Calculated properties

Q: What does r2SCAN+rVV10 give for a wurtzite-phase Al0.67Sc0.33N(0001) layer between two platinum (111) contacts held at the same potential (8 cation planes thick, ordered alloy with zigzag chains of the rarer cation, fcc Pt strained to fit the film, abrupt single-domain model, with 1/3 N removed and 1/3 O added for each outermost cation at its top interface, polarized away from the top interface, at the interface that the polarization points away from) (remark: not checked against measurements)?
A: The N_contacts/A for Al(film)–Pt(electrode) is 7.2 per nm², the minimum d(Al–Pt) across the interface (film Al, electrode Pt) is 3.00 Å and the mean contact distance between the film's aluminum and the electrode's platinum atoms is 3.01 Å.